Calculated properties

Calculations on a thin film exposing the (010) face of Se3 Sn2 Sr1 (approximately 11 Å thick, indexed in the unit cell of the ordered structure) with mTASK yield a VBM depth below vacuum of 4.2 eV.
Calculations on the (001) surface of Sc2MoO6 [P42/mnm] (9.3 Å film) with PBEsol yield a VBM depth below vacuum of 4.7 eV.
With HLE17, we obtain for a (1 1 0)-oriented Cd1 K1 O2 Rb1 surface [No. 107] (11.3-Å-thick slab) a VBM depth below vacuum of 5.0 eV.
Calculations on the (100) surface of CaVAs2O8 [C2/m] (4.0 Å film) with HSE06 yield a VBM depth below vacuum of 6.5 eV.
Calculations on a (0 1 0)-oriented Cd1 Cl1 O2 Sb1 surface [No. 11] (10.0-Å-thick slab) with PBEsol yield a VBM depth below vacuum of 6.0 eV.
Calculations on a (11$\bar{2}$0)-oriented Al1 As3 Ga1 In1 surface [No. 156] (6.2-Å-thick slab) with MGGAC yield a VBM depth below vacuum of 5.8 eV.
With LDA, we obtain for the (100) surface of Ag2TlAsS4 [I222] (10.0 Å film) (remark: doubtful: this method may have relaxed the cell to another structure than the given one) a VBM depth below vacuum of 5.5 eV.
With r2SCAN, we obtain for a (1 0 0)-oriented Ag1 F1 Po1 Ra1 surface [No. 129] (9.4-Å-thick slab) a VBM depth below vacuum of 3.6 eV.